Simulation summary

1. RbK₂NbO₄(1 0 0) surface (I4̄2m, No. 121), 14.8 Å film: HSE06 (remark: doubtful: it includes the strain energy of another functional's geometry) surface energy σ 0.4 J/m^2
2. Hf5Fe2Au (I4/mcm), neutral Hf vacancy (14-fold site), 32-atom cell, from the pure elements: PBEsol E_f 2.3 eV